Computed values

## BaCa2Ag [P4/mmm]
vdW-DF-cx results
computed electronic band gap: 0.00 eV